Computed values

With r2SCAN, we obtain for As5 Cu4 Sc2 (space group I4/mmm) a field gradient Vzz (Sc) of 0.62 ×10²¹ V/m², a field gradient's asymmetry (Sc) of 0.00, a quadrupole coupling size (Sc) of 3.27 MHz, a highest NQR line (Sc) of 0.701 MHz, a field gradient Vzz (Cu) of -2.57 ×10²¹ V/m² and a field gradient's asymmetry (Cu) of 0.29.